- decomposition of Ni(CO)$_{4}$* to Ni(CO)$_{3}$* + CO* on CO-covered Al/Ni-terminated NiAl(110) at 4.3 CO/nm², in-plane cell area 0.94 nm²: harmonic transition-state theory on rev-vdW-DF2 (remark: this method missed its lab check on clean surfaces' barriers; an adsorbed state may be short-lived; it may split as it lands; may be too fast, as any rise to the separated fragments isn't counted) log10(k$_{f}$/s⁻¹) at 200 °C 12.3, log10(k$_{f}$/s⁻¹) at 300 °C 12.3
- H$_{3}$PO$_{4}$-mediated Si–N bond breaking with H$_{3}$O⁺ participation in the SiF$_{3}$-N(SiH$_{3}$)$_{2}$ cluster model of SiN_x in aqueous media, 3 additional explicit water molecules, 1 M preassociated etchant, associative pathway: PBE0-D3(BJ)/SMD//B3LYP-D4 (remark: this method missed its lab check) reactant-complex free energy at 25 °C, referenced to the free reactants 38.4 kJ mol⁻¹, Gibbs free energy change at 25 °C from the separated reactants to transition state 1 (Si-O bond-forming step) 44.9 kJ mol⁻¹, ΔG for forming the first intermediate, an adduct, from the separate reactants at 25 °C 30.3 kJ mol⁻¹, free energy of the hydrogen-transfer transition state TS2 with respect to the isolated reactants at 25 °C 40.4 kJ mol⁻¹, ΔG of the second intermediate vs. separated reactants (adduct, 25 °C) 22.5 kJ mol⁻¹, ΔG(TS3, Si–N cleavage) vs. separated reactants at 25 °C 38.4 kJ mol⁻¹